Simulation summary

With PBE+D3(BJ), we obtain for a 2D sheet of GaTlGe2Te2 (No. 160) (1L nanosheet) a ΔHf of -0.01 eV atom⁻¹.
Calculations on NiFeMn2 (No. 99) with DFT-LDA (remark: doubtful: it includes the strain energy of another functional's geometry) yield a ΔHf of 0.00 eV atom⁻¹.
With DFT (PBEsol), we obtain for Sc2InBN4 (No. 8) a ΔHf of -0.86 eV atom⁻¹.
With DFT (PBEsol), we obtain for In3Al2GaAs3Sb3 (P31m) a ΔHf of -0.11 eV atom⁻¹.
Calculations on InNi2ZrMg (No. 65) with PET-OMat-S (machine-learned potential) yield a ΔHf of -0.31 eV atom⁻¹.
With DFT-LDA, we obtain for Mo4Ta (No. 69) a ΔHf of -0.06 eV atom⁻¹.
Calculations on NaH2OCl (No. 63) with DFT (PBE) yield a ΔHf of -1.35 eV atom⁻¹.
With SCAN, we obtain for Zr6CO (No. 149) (remark: doubtful: it includes the strain energy of another functional's geometry) a ΔHf of -1.05 eV atom⁻¹.
Calculations on Al10Cu4Ru (No. 166) with DFT (PBEsol) yield a ΔHf of -0.20 eV atom⁻¹.
Calculations on TaSi3C4 (No. 156) with r2SCAN meta-GGA (remark: doubtful: it includes the strain energy of another functional's geometry) yield a ΔHf of -0.13 eV atom⁻¹.
With AM05, we obtain for SnCu2Au (No. 63) (remark: doubtful: it includes the strain energy of another functional's geometry) a ΔHf of -0.06 eV atom⁻¹.
With MACE-MPA-0+D3(BJ) (machine-learned potential), we obtain for a sheet of Ge2AsP (Cm) (1 layer) a ΔHf of 0.10 eV atom⁻¹.
Calculations on Y2Si3N4O3 (P-421m) with revPBE (remark: doubtful: it includes the strain energy of another functional's geometry) yield a ΔHf of -1.93 eV atom⁻¹.
Calculations on CdZnTe2 (Cm) with DFT (PBEsol) yield a ΔHf of -0.38 eV atom⁻¹.
With PET-MAD-S 1.6 (machine-learned potential), we obtain for SnPb4S4Se (No. 107) a ΔHf of -0.64 eV atom⁻¹.
Calculations on ordered Cd0.5Zn0.5Al0.5Ga1.5O4 (No. 160) with DFT (PBEsol) yield a ΔHf of -1.98 eV atom⁻¹.
Calculations on KCsSe3 (No. 8) with DFT (PBEsol) yield a ΔHf of -0.80 eV atom⁻¹.
With PBE+D4, we obtain for ordered Mg0.5Zn0.5O (No. 31) (remark: doubtful: it includes the strain energy of another functional's geometry) a ΔHf of -2.06 eV atom⁻¹.
With DFT (PBEsol), we obtain for Pd2BaPAs (No. 99) a ΔHf of -0.80 eV atom⁻¹.
Calculations on NbHfCN (No. 160) with r2SCAN+rVV10 (remark: doubtful: it includes the strain energy of another functional's geometry) yield a ΔHf of -1.36 eV atom⁻¹.
Calculations on Re2Ta (No. 139) with DFT (PBE) (remark: doubtful: it includes the strain energy of another functional's geometry) yield a ΔHf of -0.08 eV atom⁻¹.
Calculations on RuCuBaAs2 (No. 119) with vdW-DF-cx (remark: doubtful: it includes the strain energy of another functional's geometry) yield a ΔHf of -0.49 eV atom⁻¹.
Calculations on NbHf2N3 (No. 71) with DFT (PBEsol) yield a ΔHf of -1.73 eV atom⁻¹.
Calculations on LaRbF4 (No. 166) with PET-MAD-S 1.6+D3(BJ) (machine-learned potential) yield a ΔHf of -4.03 eV atom⁻¹.